r²SCAN predicts that nickel rhodium antimonide (Ni2RhSb) [P4/mmm] has an abs. cross section per particle volume (small sphere in water, 400–700 nm) of 14 μm²/μm³ and an abs. cross section per particle volume (small sphere in water, 700–1350 nm) of 2.8 μm²/μm³.